First-principles data

bare W(110), 3-hexyne adsorbed, 1.13 nm² cell, gas at 10 Pa
functional: transition-state theory on optB88-vdW//r2SCAN+rVV10
remark: not checked against measurements
common logarithm of the fraction of sites occupied by the intact molecule at equilibrium at 250 °C, disregarding reactions: 0.0

OH-terminated amorphous SiO₂ (4.1 OH nm⁻²), bis(ethylcyclopentadienyl)ruthenium adsorbed on a full inhibitor layer of trimethoxy(propyl)silane (bound by Si(nPr)(OMe)3 + H* → SiC5H13O2* + CH4O; 2.8 per nm²), less one molecule per cell,, in-plane cell area 1.45 nm², pressure of the gas 10 Pa
functional: transition-state theory on rev-vdW-DF2//r2SCAN+rVV10
remark: not checked against measurements; one patch of a glass that a learned potential made; the slab has a lower form; with estimated vibrations
common logarithm of the fraction of sites occupied by the intact molecule at equilibrium at 250 °C, disregarding reactions: -8.0

amorphous Si₃N₄ film surface with NH₂ and NH site densities of 4.3 and 4.3 nm⁻², respectively, dimethylbis(methylcyclopentadienyl)hafnium adsorbed on a full inhibitor layer of acetic acid (bound by AcOH + NH2* → C2H3O2* + NH3; 4.3 per nm²), in-plane cell area 1.16 nm², pressure of the gas 10 Pa
functional: transition-state theory on rev-vdW-DF2//r2SCAN+rVV10
remark: not checked against measurements; one patch of a glass that a learned potential made; the slab has a lower form; with estimated vibrations
common logarithm of the fraction of sites occupied by the intact molecule at equilibrium at 250 °C, disregarding reactions: -7.3

bare Ru(0001), bis(ethylcyclopentadienyl)ruthenium adsorbed on a full inhibitor layer of butanethiol (bound by BuSH → C4H9S* + ½ H2; 5.7 per nm²), less one molecule per cell,, 1.57 nm² cell, gas at 10 Pa
functional: transition-state theory on r2SCAN+rVV10
remark: not checked against measurements; with estimated vibrations
common logarithm of the fraction of sites occupied by the intact molecule at equilibrium at 250 °C, disregarding reactions: -8.7

pristine TiN(100), HCOOH adsorbed, in-plane cell area 1.16 nm², pressure of the gas 10 Pa
functional: transition-state theory on rev-vdW-DF2//r2SCAN+rVV10
remark: not checked against measurements
common logarithm of the fraction of sites occupied by the intact molecule at equilibrium at 250 °C, disregarding reactions: -3.2

OH-terminated amorphous HfO₂ (6.7 OH nm⁻²), tricarbonyl(trimethylenemethane)ruthenium adsorbed on a full inhibitor layer of butylphosphonic acid (bound by BuPO3H2 + OH* → PC4H10O3* + H2O; 3.3 per nm²), in-plane cell area 1.19 nm², pressure of the gas 10 Pa
functional: transition-state theory on r2SCAN+rVV10
remark: not checked against measurements; one patch of a glass that a learned potential made; with estimated vibrations
common logarithm of the fraction of sites occupied by the intact molecule at equilibrium at 250 °C, disregarding reactions: -8.8